Calculated properties

Task: estimate the r2SCAN+U result for Na₆TiCl₈ (R-3m).
Answer: Ti 3d PDOS per atom integrated over occupied states 2.6, mean energy of the filled titanium 3d states measured from the valence band edge -1.22 eV, Cl 3p PDOS per atom integrated over occupied states 5.7 and mean energy of the filled chlorine 3p states measured from the valence band edge -4.11 eV

Q: What does DFT-r2SCAN give for Sc2Mn5B4 (Fmmm)?
A: The Sc 3d PDOS per atom integrated over occupied states is 1.7, the occupied Sc 3d band centre relative to EF is -2.27 eV, the Mn 3d PDOS per atom integrated over occupied states is 5.8, the occupied Mn 3d band centre relative to EF is -2.24 eV, the B 2p PDOS per atom integrated over occupied states is 2.7 and the occupied B 2p band centre relative to EF is -3.28 eV.

Q: What does DFT-r2SCAN give for chalcopyrite ZnGeAs₂?
A: The Zn 3d PDOS per atom integrated over occupied states is 10, the mean energy of the filled zinc 3d states measured from the valence band edge is -7.11 eV, the Ge 4s PDOS per atom integrated over occupied states is 1.3, the mean energy of the filled germanium 4s states measured from the valence band edge is -9.64 eV, the Ge 4p PDOS per atom integrated over occupied states is 2.4 and the As 4s PDOS per atom integrated over occupied states is 1.7.

Q: What does DFT-r2SCAN give for La2Ni3Ga2 (Cmcm)?
A: The Ga 4s PDOS per atom integrated over occupied states is 1.1, the occupied Ga 4s band centre relative to EF is -6.56 eV, the Ga 4p PDOS per atom integrated over occupied states is 2.2 and the occupied Ga 4p band centre relative to EF is -2.92 eV.

Task: estimate the DFT-r2SCAN result for CsAcPdO₃ (C2/m).
Answer: Ac 5f PDOS per atom integrated over occupied states 0.5, mean energy of the filled actinium 5f states measured from the valence band edge -2.56 eV, O 2p PDOS per atom integrated over occupied states 4.8 and mean energy of the filled oxygen 2p states measured from the valence band edge -2.69 eV

Q: What does DFT-r2SCAN give for Y₇Rh₂₀B₁₄ (Fmmm)?
A: The Y 4d PDOS per atom integrated over occupied states is 1.9, the occupied Y 4d band centre relative to EF is -3.02 eV, the Rh 4d PDOS per atom integrated over occupied states is 8.2, the occupied Rh 4d band centre relative to EF is -3.48 eV, the B 2p PDOS per atom integrated over occupied states is 2.4 and the occupied B 2p band centre relative to EF is -4.39 eV.

Task: estimate the r2SCAN+rVV10 result for C₂₀H₂₄Cl₄N₆Zn₂ (P-1).
Answer: N 2p PDOS per atom integrated over occupied states 3.6, mean energy of the filled nitrogen 2p states measured from the valence band edge -3.40 eV, H 1s PDOS per atom integrated over occupied states 0.7, mean energy of the filled hydrogen 1s states measured from the valence band edge -4.80 eV, Zn 3d PDOS per atom integrated over occupied states 10 and mean energy of the filled zinc 3d states measured from the valence band edge -4.55 eV

Q: What does r2SCAN+rVV10 give for C₁₇H₁₃AgClN₃O₄S (P-1)?
A: The N 2p PDOS per atom integrated over occupied states is 3.7, the mean energy of the filled nitrogen 2p states measured from the valence band edge is -5.22 eV, the H 1s PDOS per atom integrated over occupied states is 0.6, the mean energy of the filled hydrogen 1s states measured from the valence band edge is -6.59 eV, the S 3p PDOS per atom integrated over occupied states is 1.5 and the mean energy of the filled sulfur 3p states measured from the valence band edge is -7.80 eV.